DFT-PBE predicts that trigonal In3Al3Sb2PAs3 in No. 157 (remark: doubtful: it includes the strain energy of another functional's geometry) has an energy of mixing from InAlPAs and InAlSbAs in the P3m1 structure of -8.708 meV/atom.